Ni4RhPt7 (space group P-1) was studied in DFT-r2SCAN, where its magnetic moment equals 0.60 μ_B/atom.